GGA-PBEsol gives W diffusion along the Σ17 (530)[001] symmetric tilt grain boundary in bcc Mo (remark: the same calculation in r2SCAN missed its lab check; may depend on the cell's width) a migration barrier of the W interstitial or interstitialcy (along [3-50]) of 1.73 eV.